Simulation summary

- tetragonal Al2VZr (I4/mmm, tetragonal), same cell size and shape as TiVAl2: GGA-PBEsol resistivity ρ at 300 K 20.9 μΩ·cm
- tetragonal CuPtBa2N (P4/mmm, tetragonal): MACE-MPA-0 (machine-learned potential) Voigt–Reuss–Hill shear modulus 20.70 GPa, E_VRH 53.85 GPa, C11 74.43 GPa, C12 14.81 GPa, C13 23.97 GPa, C33 159.2 GPa
- ZnAl2O4 spinel (Fd-3m), -0.75% uniaxial strain along [111]: r2SCAN meta-GGA strain-induced change in total energy 0.602 meV/atom, axial stress under uniaxial loading (tensile positive) -2.723 GPa
- rhombohedral ordered Sr1.75Ca0.25As (R3m, rhombohedral), same cell size and shape as Sr7CaP4: HSE06 hybrid DFT density of states N(E) averaged over approximately EF ± 0.4 eV 0.412 states/eV per atom
- rhombohedral SnPb2Mg2S5 (R3m, rhombohedral), at p = 2 GPa: PET-MAD-S 1.6 (machine-learned potential) lowest Γ-point phonon frequency excluding acoustic modes (imaginary reported as negative) 38.46 1/cm
- monoclinic zirconium trisulphide (P21/m, monoclinic), uniaxial strain ∥ [100]: +2%: PET-OMat-S+D3(BJ) (machine-learned potential) strain-induced change in total energy 2.614 meV/atom, axial stress under uniaxial loading (tensile positive) 2.014 GPa
- cubic ordered Mg0.25Hg0.75S (P-43m, cubic): DFT-LDA volume per atom 24.4 Å³/atom
- rock-salt barium monoxide: DD-r2SCANH calculated band gap 4.18 eV; vs experiment: band gap 4.0 eV (rocksalt)
- cubic Ni2Mo (Fd-3m, cubic): HSE06 hybrid DFT (remark: doubtful: it includes the strain energy of another functional's geometry) formation energy from the elements 0.21 eV atom⁻¹
- cubic Cu4RhNb (F-43m, cubic), at p = 3 GPa: r2SCAN-L volume per atom 12.7 Å³/atom
- tetragonal Mg4LaGe3 (P4/mmm, tetragonal): PET-OMAD-S (machine-learned potential) formation energy from the elements -0.42 eV atom⁻¹
- orthorhombic HOF (P212121, orthorhombic), at p = 4 GPa: HLE17 calculated band gap 4.63 eV
- orthorhombic ordered Ba0.5Ca0.5AgSn (Imm2, orthorhombic), (100) plane strained biaxially by -2.25%: GGA-PBEsol density of states N(E) averaged over approximately EF ± 0.2 eV 0.350 states/eV per atom, strain-induced change in total energy 6.739 meV/atom, average of the two in-plane principal stresses (tension taken as positive) -1.946 GPa
- orthorhombic TiAg2Li2Se4 (C222, orthorhombic): GGA-PBEsol volume per atom 25.0 Å³/atom
- cubic Fe4VNb3Sb4 (P-43m, cubic): r2SCAN+rVV10 (remark: doubtful: it includes the strain energy of another functional's geometry) alloy formation enthalpy from the F-43m parent compounds NbFeSb and VFeSb 11.41 meV/atom
- K2Na2SeTe (P4mm): PET-MAD-S 1.6 (machine-learned potential) bulk modulus B 21 GPa